Relaxed structures from a DFT study of these cases:
- N on Si's site with added H near the interface of HfO2 on Si(001)
- N on Si's site near the interface of HfO2 on Si(001)

They can include metastable forms and reference structures, such as a clean host or a free molecule. Learned potentials proposed many of the starting structures, and made any amorphous part.

A periodic cell (H5Hf39NO90Si103), relaxed in r2SCAN:
238
Lattice="10.8885 0 0 0 10.8885 0 -0.3885 -0.5417 31.6355" pbc="T T T"
O 1.346 9.323 0.163
O 1.21 4.121 0.282
Si 7.649 8.354 0.384
Si 0.175 10.452 0.404
Si 5.373 10.686 0.432
Si 2.425 3.046 0.545
Si 7.464 3.151 0.738
Si 5.843 4.943 0.73
Si -0.003 5.161 0.659
Si 2.408 8.193 0.692
Si 1.253 1.286 1.683
Si 9.341 9.447 1.699
Si 6.557 1.306 1.844
Si 9.321 3.997 1.932
Si 3.994 4.071 1.942
Si 6.71 6.765 1.902
Si 3.945 9.473 1.884
Si 1.157 6.72 1.975
Si 8.031 -0.049 3.119
Si 2.568 -0.013 3.184
Si 10.744 2.576 3.154
Si 5.297 8.096 3.236
Si 10.645 8.122 3.212
Si 5.245 2.619 3.294
Si 2.602 5.415 3.282
Si 8.068 5.441 3.303
Si 1.207 3.989 4.544
Si 1.177 9.493 4.532
Si 6.682 9.486 4.538
Si 3.899 1.279 4.64
Si 9.374 1.274 4.551
Si 6.654 4.026 4.587
Si 3.928 6.777 4.636
Si 9.4 6.771 4.667
Si 5.307 -0.083 5.945
Si 10.721 -0.062 5.933
Si 8.037 2.66 5.932
Si 2.537 8.141 5.943
Si 2.555 2.67 5.957
Si 5.283 5.375 5.955
Si 10.774 5.37 5.951
Si 8 8.135 5.953
Si 1.2 1.305 7.289
Si 6.652 1.308 7.302
Si 3.912 4.032 7.336
Si 9.406 4.017 7.312
Si 1.218 6.747 7.332
Si 6.647 6.746 7.288
Si 3.931 9.455 7.317
Si 9.368 9.475 7.314
Si 2.569 -0.038 8.643
Si 8.019 5.397 8.634
Si 8.008 -0.054 8.668
Si -0.09 2.68 8.68
Si 5.287 2.666 8.68
Si 2.57 5.396 8.726
Si 5.262 8.039 8.671
Si 10.72 8.108 8.676
Si 3.898 1.312 10.042
Si 9.418 1.319 9.978
Si 6.656 4.066 10.009
Si 9.364 6.726 10.033
Si 6.624 9.418 9.977
Si 1.226 9.482 9.998
Si 1.251 4.025 10.131
Si 3.938 6.703 10.132
Si 5.237 -0.131 11.303
Si -0.122 -0.03 11.348
Si 8.091 2.733 11.275
Si 10.718 5.396 11.439
Si 2.556 8.146 11.401
Si 7.955 8.064 11.366
Si 2.65 2.675 11.543
Si 5.299 5.295 11.517
Si 6.721 1.266 12.407
Si 9.38 9.449 12.595
Si 1.158 1.349 12.797
Si 9.312 4.067 12.809
Si 1.21 6.784 12.759
Si 6.587 6.762 12.818
Si 3.866 9.523 12.801
Si 4.003 3.981 13.084
H 5.929 2.047 13.379
Si 8.016 -0.001 13.777
Si 10.67 8.144 14.019
Si 2.589 0.12 14.187
Si -0.162 2.762 14.183
Si 7.841 5.325 14.207
Si 2.594 5.472 14.169
Si 5.169 8.115 14.168
N 4.761 3.218 14.546
Si 6.587 9.694 15.133
Si 9.162 1.372 15.271
Si 4.002 1.768 15.41
Si 1.106 9.536 15.445
Si 6.167 3.962 15.455
Si 9.31 6.783 15.459
Si 1.206 4.186 15.563
Si 3.842 6.809 15.711
Si 7.982 8.437 16.439
Si 10.249 -0.216 16.55
Si 5.419 0.223 16.606
Si 7.49 2.368 16.616
Si 1.887 7.714 16.703
Si 0.227 5.958 16.756
Si 2.815 3.089 16.941
Si 5.056 5.261 17.156
O 9.116 9.531 17.185
O 6.592 1.159 17.332
O 6.804 7.814 17.335
H 8.13 3.18 17.693
O 3.906 4.137 17.701
O 4.585 10.263 17.727
O 10.526 0.468 18.021
H 2.052 8.11 18.119
O 2.319 2.321 18.294
O -0.036 5.466 18.273
O 5.769 5.763 18.55
Hf 5.976 7.963 19.154
Hf 9.208 10.227 19.306
O 7.751 8.921 19.433
Hf 0.955 1.404 19.46
O 3.897 7.905 19.544
O 1.624 10.307 19.511
Hf 3.64 10.038 19.586
O 10.531 2.842 19.778
O 8.057 0.887 19.88
O 8.548 6.142 19.855
O 4.263 1.091 20.004
O 5.945 3.012 20.022
Hf 10.089 4.856 19.992
Hf 3.905 3.19 20.185
O 10.131 8.738 20.282
O 5.502 9.748 20.437
O 2.453 4.575 20.497
Hf 6.82 4.943 20.463
Hf 6.206 0.925 20.746
O 8.477 3.764 20.674
O 10.458 0.373 20.787
O 6.528 7.112 20.836
O 4.796 5.071 21.046
O 2.037 1.99 21.068
Hf 3.303 6.624 21.126
Hf 8.426 7.853 21.204
Hf 9.184 1.996 21.39
Hf 0.854 9.573 21.453
O 0.332 5.266 21.562
O 1.501 7.635 21.576
O 2.92 10.077 21.576
O 7.597 9.854 21.886
O 7.279 1.93 22.185
O 4.021 2.887 22.232
Hf 1.651 3.8 22.297
O 4.389 7.707 22.294
O 9.125 6.309 22.426
O 6.881 4.907 22.513
O 5.233 0.419 22.604
O -0.243 2.817 22.564
Hf 3.193 0.851 22.693
O 10.134 8.702 22.811
Hf 5.701 9.099 22.755
O 3.028 5.457 22.931
Hf 0.15 6.751 23.009
Hf 4.99 4.522 23.22
O 1.041 -0.284 23.265
O 7.421 7.952 23.288
O 9.2 0.764 23.394
O 2.031 2.226 23.672
Hf 8.608 9.748 23.725
Hf 7.823 5.989 24.026
Hf 0.202 1.465 24.085
Hf 6.782 1.485 24.104
O 0.864 5.03 24.07
O 1.622 7.724 24.341
O 5.936 3.228 24.417
O 6.668 10.357 24.424
O 3.306 -0.274 24.459
O 5.715 5.985 24.515
O 4.986 8.574 24.736
O 9.932 6.644 24.846
Hf 2.614 5.997 24.955
O 3.644 4.239 25.081
O 8.545 4.401 25.222
Hf 1.656 9.576 25.251
O 0.249 2.848 25.538
O 5.131 1.312 25.599
O 8.854 9.6 25.708
O 0.73 0.394 25.794
O 7.993 1.51 25.767
Hf 10.518 4.792 25.775
O 7.653 7.009 25.865
Hf 4.778 10.257 25.884
Hf 5.681 7.244 26.105
Hf 4.396 2.993 26.382
O 3.663 6.831 26.493
O 1.413 5.656 26.555
Hf 9.412 7.756 26.579
O 0.345 8.705 26.726
O 3.053 9.485 26.776
Hf 7.81 3.278 26.868
O 5.949 4.177 26.899
O 6.224 9.182 27.046
Hf 8.013 -0.149 27.32
O 2.523 2.683 27.336
Hf 0.492 1.817 27.36
O 9.789 3.373 27.367
O 9.901 5.981 27.523
O 4.503 0.304 27.944
O 9.826 0.486 27.863
O 7.108 1.685 28.029
Hf 2.345 6.655 28.129
O 6.119 6.717 28.121
O 8.9 8.889 28.22
O 1.442 0.21 28.55
O 3.689 5.274 28.681
Hf -0.064 9.711 28.689
O 4.744 2.936 28.768
O 7.834 4.31 28.753
Hf 3.128 9.917 28.802
Hf 5.863 4.872 28.891
Hf 10.111 4.613 29.032
O 1.645 8.45 28.995
O 0.55 2.96 29.096
O 6.941 -0.463 29.191
Hf 2.527 3.6 29.156
O 1.216 5.352 29.192
O 4.378 8.424 29.244
Hf 6.364 8.461 29.187
Hf 5.639 1.149 29.281
O 7.494 7.331 30.491
O 10.225 10.218 30.522
O 4.441 -0.052 30.655
O 2.797 2.411 30.745
O 5.367 4.838 30.809
H 7.286 2.272 30.893
O 9.788 5.095 30.926
H 2.671 6.973 31.171
O 6.097 8.992 31.579

A periodic cell (H5Hf39NO90Si103, charge +1, net moment 1 μB), relaxed in r2SCAN:
238
Lattice="10.8885 0 0 0 10.8885 0 -0.3885 -0.5417 31.6355" pbc="T T T"
O 1.358 9.382 0.161
O 1.211 4.177 0.287
Si 7.658 8.411 0.392
Si 0.175 10.499 0.397
Si 5.383 10.739 0.439
Si 2.42 3.095 0.551
Si -0.008 5.213 0.649
Si 7.468 3.204 0.736
Si 5.849 4.996 0.717
Si 2.414 8.246 0.688
Si 1.245 1.338 1.678
Si 9.346 9.504 1.703
Si 6.554 1.371 1.853
Si 3.997 4.134 1.929
Si 9.319 4.053 1.93
Si 6.71 6.819 1.895
Si 3.946 9.529 1.882
Si 1.154 6.777 1.965
Si 8.034 0.015 3.113
Si 10.743 2.631 3.146
Si 2.566 0.045 3.175
Si 5.3 8.154 3.227
Si 10.65 8.183 3.207
Si 5.243 2.698 3.295
Si 2.606 5.474 3.267
Si 8.068 5.503 3.296
Si 9.372 1.338 4.547
Si 1.21 4.047 4.525
Si 1.175 9.556 4.528
Si 6.682 9.55 4.524
Si 3.889 1.351 4.624
Si 6.654 4.107 4.593
Si 3.929 6.839 4.623
Si 9.398 6.836 4.655
Si 5.307 -0.004 5.913
Si 10.714 0 5.93
Si 8.036 2.728 5.922
Si 10.779 5.432 5.923
Si 2.54 8.201 5.925
Si 8.004 8.208 5.941
Si 2.542 2.729 5.951
Si 5.29 5.466 5.965
Si 1.178 1.368 7.294
Si 6.656 1.368 7.283
Si 3.918 4.091 7.306
Si 9.409 4.092 7.286
Si 1.216 6.806 7.304
Si 6.652 6.859 7.305
Si 3.925 9.545 7.273
Si 9.363 9.539 7.316
Si 2.553 0.004 8.622
Si 5.289 2.723 8.649
Si 8.044 5.482 8.606
Si 8.001 0.016 8.672
Si 10.762 2.746 8.679
Si 2.576 5.453 8.679
Si 5.279 8.22 8.665
Si 10.724 8.164 8.657
Si 6.677 4.132 9.942
Si 3.892 1.355 9.993
Si 9.387 1.376 10.005
Si 3.93 6.845 10.008
Si 9.376 6.803 10.031
Si 1.21 9.531 9.996
Si 1.25 4.083 10.082
Si 6.617 9.585 10.07
Si 8.043 2.797 11.307
Si 5.32 5.48 11.315
Si -0.129 0.024 11.35
Si 5.202 0.07 11.442
Si -0.139 5.445 11.403
Si 7.959 8.146 11.365
Si 2.565 8.181 11.367
Si 2.623 2.681 11.458
Si 9.323 9.566 12.613
Si 6.526 1.632 12.659
Si 4.122 4.03 12.733
Si 1.283 6.764 12.733
Si 1.197 1.346 12.809
Si 9.378 4.097 12.776
Si 6.636 6.771 12.79
Si 3.876 9.512 12.793
H 6.341 3.854 13.021
N 5.72 3.231 13.555
Si 7.909 0.156 13.846
Si 10.669 8.141 13.957
Si 2.728 5.359 14.123
Si 5.212 8.101 14.127
Si 2.5 -0.053 14.192
Si -0.145 2.747 14.162
Si 7.999 5.39 14.195
Si 6.662 9.609 15.143
Si 9.236 1.349 15.335
Si 6.423 3.909 15.301
Si 9.46 6.76 15.43
Si 1.082 9.408 15.436
Si 1.303 4.085 15.503
Si 3.914 6.759 15.639
Si 3.804 1.14 15.723
Si 8.1 8.35 16.419
Si 7.514 2.277 16.641
Si 10.307 10.602 16.574
Si 0.341 5.858 16.725
Si 1.968 7.628 16.668
Si 5.511 -0.085 16.776
Si 2.853 2.948 16.899
Si 5.085 5.165 17.01
O 9.156 9.486 17.19
O 6.571 1.084 17.304
O 6.947 7.648 17.275
O 3.977 4.015 17.506
H 7.999 3.149 17.747
O 10.579 0.402 18.035
O 5.017 9.811 17.989
H 2.166 8.054 18.07
O 0.002 5.378 18.223
O 2.331 2.326 18.312
O 5.79 5.647 18.4
Hf 5.965 7.963 19.006
Hf 9.212 10.202 19.324
O 7.703 8.943 19.38
Hf 0.991 1.362 19.486
O 1.66 10.255 19.55
O 3.906 7.829 19.558
Hf 3.664 9.948 19.733
O 10.565 2.802 19.777
O 8.584 6.108 19.826
O 8.072 0.879 19.856
O 4.318 1.009 19.914
O 5.96 2.959 20.024
Hf 10.118 4.822 19.973
Hf 3.928 3.124 20.229
O 10.094 8.708 20.315
Hf 6.825 4.901 20.414
O 2.465 4.515 20.491
O 8.502 3.741 20.649
O 5.484 9.676 20.625
O 6.506 7.058 20.687
O 10.472 0.344 20.789
Hf 6.24 0.854 20.767
O 4.808 5.017 21.011
O 2.083 1.928 21.083
Hf 3.334 6.576 21.136
Hf 8.359 7.803 21.154
Hf 9.201 1.976 21.385
O 0.339 5.251 21.548
Hf 0.848 9.545 21.491
O 1.52 7.615 21.573
O 2.95 10.027 21.65
O 7.631 9.879 21.862
O 7.301 1.907 22.171
O 4.046 2.848 22.249
Hf 1.654 3.787 22.3
O 4.433 7.628 22.315
O 9.137 6.335 22.407
O 6.897 4.931 22.466
O 5.234 0.438 22.637
O -0.232 2.799 22.557
Hf 3.187 0.837 22.762
Hf 5.686 9.094 22.756
O 3.043 5.404 22.931
O 10.201 8.722 22.869
Hf 0.161 6.745 23.003
Hf 5.029 4.504 23.218
O 7.403 7.94 23.212
O 1.08 -0.257 23.26
O 9.215 0.748 23.394
O 2.033 2.238 23.691
Hf 8.619 9.732 23.705
Hf 7.835 5.988 24.007
Hf 0.201 1.457 24.098
Hf 6.791 1.468 24.09
O 0.868 5.019 24.058
O 1.646 7.708 24.344
O 6.022 3.239 24.383
O 6.676 10.332 24.423
O 3.3 -0.272 24.503
O 5.729 5.975 24.505
O 9.937 6.638 24.834
O 4.961 8.574 24.751
Hf 2.627 5.967 24.949
O 3.676 4.213 25.093
O 8.548 4.407 25.203
Hf 1.659 9.553 25.276
O 0.249 2.842 25.545
O 5.13 1.329 25.578
O 8.876 9.605 25.696
O 0.729 0.38 25.8
O 8.002 1.5 25.758
Hf 10.515 4.787 25.768
O 7.653 7.039 25.821
Hf 4.792 10.263 25.895
Hf 5.677 7.241 26.093
Hf 4.374 2.971 26.424
O 1.412 5.638 26.541
O 3.664 6.812 26.488
Hf 9.411 7.76 26.566
O 0.358 8.683 26.739
Hf 7.794 3.28 26.839
O 3.064 9.467 26.791
O 5.933 4.176 26.89
O 6.238 9.191 27.04
Hf 8.018 -0.139 27.301
Hf 0.481 1.814 27.369
O 2.504 2.684 27.354
O 9.771 3.37 27.357
O 9.891 5.978 27.504
O 4.495 0.325 27.932
O 9.826 0.48 27.867
O 7.099 1.696 28.006
Hf 2.32 6.654 28.11
O 6.125 6.729 28.109
O 8.898 8.884 28.212
O 1.438 0.208 28.556
O 7.824 4.32 28.737
O 3.669 5.287 28.687
Hf -0.066 9.708 28.696
O 4.734 2.949 28.77
Hf 3.131 9.919 28.804
Hf 5.853 4.885 28.874
Hf 10.078 4.616 29.02
O 1.654 8.451 29.004
O 0.524 2.967 29.1
O 6.948 -0.443 29.18
Hf 2.498 3.619 29.164
O 1.191 5.361 29.18
Hf 6.394 8.478 29.171
Hf 5.64 1.161 29.271
O 4.417 8.47 29.271
O 7.51 7.38 30.505
O 10.21 10.242 30.518
O 4.455 -0.001 30.664
O 2.786 2.442 30.754
O 5.378 4.882 30.797
H 7.297 2.315 30.897
O 9.775 5.126 30.916
H 2.68 7.02 31.174
O 6.117 9.053 31.608

A periodic cell (H5Hf39NO90Si103, charge +1, net moment 1 μB), relaxed in r2SCAN:
238
Lattice="10.8885 0 0 0 10.8885 0 -0.3885 -0.5417 31.6355" pbc="T T T"
O 1.371 9.348 0.156
O 1.228 4.142 0.283
Si 7.67 8.377 0.376
Si 0.192 10.468 0.394
Si 5.399 10.713 0.43
Si 2.439 3.063 0.537
Si 0.011 5.18 0.65
Si 7.489 3.171 0.727
Si 5.866 4.96 0.716
Si 2.431 8.214 0.677
Si 1.267 1.303 1.673
Si 9.363 9.464 1.692
Si 6.581 1.332 1.842
Si 9.339 4.015 1.926
Si 4.018 4.089 1.925
Si 6.731 6.784 1.889
Si 3.966 9.494 1.873
Si 1.178 6.741 1.959
Si 8.056 -0.026 3.105
Si 10.763 2.593 3.142
Si 2.587 0.005 3.17
Si 5.319 8.117 3.221
Si 10.669 8.143 3.198
Si 5.265 2.646 3.285
Si 2.629 5.436 3.259
Si 8.088 5.463 3.291
Si 9.396 1.292 4.542
Si 1.236 4.007 4.516
Si 1.197 9.512 4.522
Si 6.704 9.51 4.517
Si 3.914 1.302 4.621
Si 6.677 4.051 4.577
Si 3.95 6.798 4.618
Si 9.422 6.792 4.649
Si 5.33 -0.054 5.916
Si 10.74 -0.044 5.924
Si 2.566 2.686 5.941
Si 8.059 2.68 5.918
Si 5.305 5.402 5.942
Si 10.81 5.39 5.915
Si 2.559 8.158 5.926
Si 8.026 8.164 5.93
Si 1.213 1.322 7.285
Si 6.673 1.324 7.285
Si 3.932 4.048 7.307
Si 9.457 4.032 7.273
Si 1.236 6.762 7.31
Si 6.676 6.78 7.265
Si 3.95 9.491 7.282
Si 9.386 9.495 7.306
Si 2.588 -0.024 8.627
Si 8.096 5.44 8.567
Si 5.302 8.107 8.634
Si 8.022 -0.033 8.661
Si -0.083 2.691 8.683
Si 5.296 2.681 8.653
Si 2.58 5.393 8.694
Si 10.744 8.126 8.658
Si 6.746 4.074 9.898
Si 3.924 1.315 10.029
Si 9.408 1.335 9.992
Si 9.399 6.749 10.023
Si 3.918 6.783 10.036
Si 1.238 9.501 9.985
Si 6.645 9.466 9.999
Si 1.267 4.034 10.125
Si 5.528 5.557 11.228
Si 5.246 -0.085 11.347
Si -0.123 -0.029 11.34
Si 8.07 2.758 11.301
Si 10.737 5.4 11.429
Si 7.994 8.099 11.357
Si 2.568 8.165 11.389
Si 2.622 2.614 11.522
H 4.94 4.382 12.201
Si 6.675 1.344 12.472
Si 9.391 9.475 12.612
Si 1.249 6.768 12.736
Si 1.158 1.304 12.813
Si 9.34 4.066 12.8
Si 6.655 6.797 12.838
Si 3.882 9.515 12.801
Si 3.883 3.731 13.258
Si 7.998 0.048 13.79
Si 10.69 8.12 14.009
Si 2.588 0.06 14.205
Si -0.151 2.742 14.174
Si 7.855 5.279 14.202
Si 2.645 5.462 14.17
Si 5.188 8.109 14.164
N 4.843 2.984 14.532
Si 6.646 9.645 15.134
Si 9.198 1.352 15.296
Si 9.35 6.734 15.442
Si 4.03 1.597 15.481
Si 6.196 3.87 15.455
Si 1.25 4.136 15.535
Si 1.119 9.485 15.458
Si 3.885 6.784 15.711
Si 8.038 8.38 16.439
Si 10.277 -0.255 16.565
Si 5.497 0.088 16.677
Si 7.531 2.321 16.657
Si 0.264 5.906 16.741
Si 1.915 7.666 16.702
Si 2.832 3.015 16.926
Si 5.064 5.205 17.135
O 9.149 9.489 17.181
O 6.64 1.095 17.344
O 6.861 7.732 17.31
H 8.141 3.143 17.739
O 3.906 4.086 17.653
O 4.781 10.054 17.824
O 10.533 0.443 18.027
H 2.083 8.052 18.119
O -0.027 5.415 18.245
O 2.286 2.272 18.258
O 5.758 5.731 18.516
Hf 5.954 7.99 19.093
Hf 9.2 10.23 19.316
O 7.715 8.955 19.398
Hf 0.956 1.392 19.481
O 3.888 7.892 19.549
O 1.629 10.288 19.523
Hf 3.64 10.021 19.651
O 10.536 2.835 19.779
O 8.557 6.141 19.837
O 8.061 0.902 19.875
O 4.29 1.076 19.947
O 5.955 3.008 20.02
Hf 10.091 4.851 19.99
Hf 3.921 3.177 20.223
O 10.105 8.735 20.29
Hf 6.818 4.941 20.448
O 2.457 4.559 20.491
O 5.484 9.725 20.52
O 8.483 3.77 20.675
O 10.456 0.368 20.792
Hf 6.218 0.907 20.755
O 6.51 7.111 20.764
O 4.798 5.059 21.043
O 2.059 1.978 21.068
Hf 3.311 6.616 21.131
Hf 8.393 7.845 21.18
Hf 9.184 1.999 21.395
Hf 0.844 9.569 21.469
O 0.333 5.272 21.554
O 1.504 7.637 21.572
O 2.926 10.072 21.602
O 7.608 9.877 21.866
O 7.279 1.934 22.18
O 4.036 2.876 22.246
Hf 1.646 3.807 22.299
O 4.401 7.686 22.301
O 9.126 6.332 22.41
O 6.884 4.932 22.496
O 5.226 0.435 22.613
O -0.241 2.822 22.56
Hf 3.183 0.852 22.73
Hf 5.691 9.11 22.745
O 10.156 8.722 22.828
O 3.028 5.446 22.929
Hf 0.149 6.76 23.005
Hf 5.003 4.528 23.227
O 7.411 7.96 23.248
O 1.055 -0.261 23.26
O 9.203 0.77 23.388
O 2.026 2.244 23.678
Hf 8.607 9.753 23.714
Hf 7.826 6.002 24.017
Hf 0.197 1.472 24.09
Hf 6.781 1.491 24.101
O 0.861 5.037 24.062
O 1.625 7.729 24.339
O 5.969 3.247 24.412
O 6.67 10.358 24.416
O 3.298 -0.263 24.478
O 5.718 5.995 24.509
O 4.974 8.588 24.737
O 9.928 6.653 24.836
Hf 2.614 5.997 24.95
O 3.655 4.242 25.083
O 8.544 4.416 25.21
Hf 1.654 9.576 25.262
O 0.246 2.856 25.539
O 5.126 1.328 25.584
O 8.864 9.614 25.698
O 0.726 0.398 25.794
O 7.997 1.518 25.758
Hf 10.513 4.8 25.769
O 7.649 7.036 25.843
Hf 4.783 10.27 25.886
Hf 5.675 7.257 26.097
Hf 4.389 2.997 26.395
O 1.409 5.658 26.545
O 3.659 6.834 26.488
Hf 9.407 7.768 26.571
O 0.348 8.705 26.731
O 3.058 9.485 26.779
Hf 7.802 3.292 26.853
O 5.942 4.194 26.892
O 6.23 9.199 27.039
Hf 8.016 -0.13 27.308
O 2.515 2.696 27.337
Hf 0.488 1.827 27.362
O 9.78 3.382 27.36
O 9.894 5.991 27.511
O 4.498 0.324 27.935
O 9.826 0.495 27.864
O 7.102 1.703 28.012
Hf 2.329 6.662 28.117
O 6.12 6.736 28.112
O 8.895 8.898 28.213
O 1.441 0.218 28.548
O 7.829 4.327 28.743
O 3.679 5.292 28.684
Hf -0.063 9.719 28.684
O 4.738 2.954 28.758
Hf 3.131 9.925 28.797
Hf 5.859 4.892 28.878
Hf 10.095 4.623 29.023
O 1.652 8.458 28.995
O 0.539 2.972 29.095
O 6.946 -0.439 29.181
Hf 2.516 3.617 29.153
O 1.202 5.364 29.184
Hf 6.387 8.482 29.174
Hf 5.637 1.167 29.27
O 4.407 8.466 29.262
O 7.513 7.354 30.486
O 10.227 10.226 30.519
O 4.465 -0.014 30.665
O 2.802 2.423 30.737
O 5.378 4.856 30.8
H 7.319 2.287 30.888
O 9.789 5.106 30.924
H 2.695 6.992 31.159
O 6.126 9.021 31.588

A periodic cell (H5Hf39NO90Si103, charge +1, net moment 1 μB), relaxed in r2SCAN:
238
Lattice="10.8885 0 0 0 10.8885 0 -0.3885 -0.5417 31.6355" pbc="T T T"
O 1.318 9.348 0.168
O 1.183 4.152 0.293
Si 7.63 8.395 0.401
Si 0.153 10.485 0.4
Si 5.353 10.721 0.434
Si 2.402 3.083 0.556
Si 5.821 4.98 0.727
Si 10.859 5.196 0.653
Si 2.381 8.222 0.704
Si 7.431 3.182 0.754
Si 1.222 1.322 1.685
Si 9.317 9.493 1.71
Si 6.513 1.349 1.868
Si 9.289 4.039 1.933
Si 3.966 4.117 1.947
Si 6.678 6.805 1.905
Si 3.914 9.514 1.887
Si 1.121 6.755 1.986
Si 7.996 -0.006 3.129
Si 2.534 0.026 3.188
Si 10.711 2.614 3.154
Si 5.264 8.137 3.24
Si 10.612 8.164 3.223
Si 5.201 2.673 3.318
Si 2.571 5.452 3.29
Si 8.033 5.482 3.306
Si 1.171 4.025 4.547
Si 1.141 9.539 4.544
Si 6.643 9.529 4.545
Si 9.336 1.323 4.558
Si 6.617 4.087 4.607
Si 3.894 6.821 4.641
Si 3.845 1.323 4.656
Si 9.357 6.815 4.674
Si 5.265 -0.037 5.947
Si 10.675 -0.016 5.945
Si 7.995 2.708 5.939
Si 10.736 5.408 5.947
Si 2.502 8.182 5.944
Si 2.494 2.706 5.984
Si 5.252 5.445 5.985
Si 7.96 8.182 5.966
Si 1.119 1.35 7.334
Si 6.612 1.352 7.303
Si 3.879 4.071 7.329
Si 9.363 4.07 7.314
Si 1.176 6.788 7.322
Si 6.608 6.834 7.34
Si 3.886 9.502 7.319
Si 9.321 9.522 7.33
Si 2.514 -0.013 8.644
Si 7.997 5.456 8.641
Si 7.954 -0.005 8.685
Si 5.252 2.709 8.678
Si 10.684 2.717 8.732
Si 2.533 5.434 8.699
Si 10.681 8.147 8.672
Si 5.225 8.156 8.731
Si 3.852 1.341 10.017
Si 6.637 4.11 9.993
Si 1.171 9.51 10.01
Si 9.282 1.354 10.069
Si 1.202 4.069 10.096
Si 3.891 6.747 10.098
Si 9.332 6.792 10.051
Si 6.578 9.565 10.086
Si 10.706 0.004 11.352
Si 7.93 2.783 11.418
Si 5.289 5.361 11.45
Si 10.723 5.451 11.422
Si 7.917 8.138 11.387
Si 2.528 8.161 11.384
Si 5.174 0.056 11.458
Si 2.578 2.679 11.471
Si 9.291 9.552 12.627
Si 1.145 1.342 12.786
Si 6.365 1.636 12.803
Si 9.378 4.068 12.772
Si 1.249 6.768 12.76
Si 6.55 6.803 12.801
Si 3.832 9.516 12.795
Si 4.084 3.879 12.896
H 7.051 4.197 13.101
Si 7.871 0.159 13.834
Si 10.656 8.165 13.999
N 5.189 2.713 14.06
Si 7.781 5.265 14.117
Si 2.697 5.356 14.137
Si 2.551 0.06 14.16
Si -0.159 2.744 14.174
Si 5.154 8.124 14.159
Si 6.633 9.625 15.147
Si 9.206 1.353 15.321
Si 4.109 1.577 15.288
Si 6.265 3.812 15.364
Si 9.381 6.735 15.425
Si 1.128 9.482 15.447
Si 1.249 4.121 15.51
Si 3.882 6.745 15.676
Si 8.042 8.358 16.428
Si 10.288 -0.281 16.552
Si 5.488 0.097 16.639
Si 7.544 2.313 16.676
Si 0.286 5.895 16.717
Si 1.935 7.65 16.672
Si 2.859 2.975 16.799
Si 5.024 5.139 17.089
O 9.154 9.466 17.169
O 6.612 1.106 17.339
O 6.861 7.727 17.307
O 3.878 4.023 17.632
H 8.069 3.179 17.766
O 4.699 10.113 17.766
O 10.543 0.412 18.014
O 2.289 2.059 18.009
H 2.104 8.033 18.09
O 0.003 5.416 18.228
O 5.79 5.628 18.443
Hf 5.986 7.961 19.102
Hf 9.241 10.199 19.306
Hf 1.012 1.372 19.411
O 7.756 8.917 19.398
O 3.922 7.868 19.527
O 1.657 10.261 19.505
Hf 3.671 10.014 19.613
O 10.599 2.819 19.735
O 8.601 6.111 19.832
O 8.103 0.872 19.853
O 4.333 1.064 19.945
O 6.016 2.975 20.023
Hf 10.143 4.827 19.967
Hf 3.992 3.166 20.247
O 10.14 8.708 20.293
Hf 6.871 4.901 20.434
O 2.511 4.549 20.467
O 5.525 9.699 20.463
Hf 6.265 0.867 20.743
O 8.54 3.739 20.656
O 6.547 7.057 20.738
O 10.507 0.353 20.758
O 2.116 1.988 21.001
O 4.849 5.035 21.036
Hf 3.345 6.6 21.119
Hf 8.427 7.816 21.17
Hf 9.233 1.969 21.371
O 0.378 5.261 21.534
Hf 0.885 9.558 21.453
O 1.548 7.623 21.565
O 2.965 10.057 21.578
O 7.624 9.864 21.861
O 7.33 1.897 22.169
O 4.087 2.854 22.252
Hf 1.682 3.793 22.271
O 4.447 7.671 22.28
O 9.168 6.316 22.407
O -0.199 2.803 22.532
O 6.933 4.91 22.485
O 5.261 0.404 22.595
Hf 3.219 0.825 22.713
O 10.197 8.712 22.829
Hf 5.72 9.097 22.756
O 3.069 5.426 22.917
Hf 0.19 6.747 22.997
O 1.103 -0.266 23.237
Hf 5.051 4.515 23.225
O 7.443 7.942 23.23
O 9.255 0.744 23.371
O 2.06 2.231 23.642
Hf 8.641 9.737 23.703
O 0.895 5.021 24.049
Hf 7.866 5.987 24.011
Hf 0.236 1.46 24.075
Hf 6.813 1.477 24.09
O 1.664 7.711 24.332
O 6.029 3.24 24.403
O 6.7 10.344 24.417
O 3.336 -0.286 24.459
O 5.756 5.982 24.501
O 5.009 8.571 24.731
O 9.964 6.639 24.829
Hf 2.648 5.975 24.943
O 3.693 4.22 25.08
O 8.576 4.404 25.206
Hf 1.685 9.558 25.257
O 0.282 2.844 25.527
O 5.144 1.322 25.567
O 8.027 1.502 25.746
O 8.891 9.599 25.688
O 0.761 0.386 25.779
Hf 10.546 4.786 25.762
O 7.682 7.026 25.833
Hf 4.812 10.259 25.88
Hf 5.709 7.24 26.096
Hf 4.406 2.977 26.405
O 1.441 5.645 26.539
O 3.69 6.823 26.479
Hf 9.443 7.756 26.565
O 0.38 8.695 26.722
Hf 7.823 3.277 26.841
O 3.084 9.479 26.771
O 5.96 4.174 26.896
O 6.253 9.182 27.035
Hf 8.042 -0.151 27.3
O 2.538 2.68 27.341
O 9.804 3.369 27.347
Hf 0.51 1.814 27.353
O 9.922 5.976 27.504
O 4.525 0.314 27.926
O 9.85 0.48 27.851
O 7.121 1.682 27.998
Hf 2.36 6.656 28.113
O 6.15 6.718 28.112
O 8.927 8.885 28.205
O 1.46 0.21 28.545
O 7.851 4.306 28.737
O 3.703 5.277 28.67
Hf -0.045 9.71 28.695
O 4.76 2.936 28.774
Hf 3.15 9.923 28.797
Hf 5.881 4.874 28.885
Hf 10.116 4.612 29.017
O 1.669 8.454 28.995
O 0.557 2.963 29.086
O 6.965 -0.46 29.18
Hf 2.532 3.611 29.158
O 1.228 5.356 29.179
O 4.406 8.436 29.24
Hf 6.386 8.466 29.175
Hf 5.666 1.15 29.269
O 7.491 7.365 30.513
O 10.217 10.243 30.513
O 4.442 -0.029 30.642
O 2.784 2.445 30.763
O 5.372 4.861 30.802
H 7.25 2.287 30.911
O 9.783 5.119 30.907
H 2.648 6.993 31.192
O 6.088 9.034 31.602
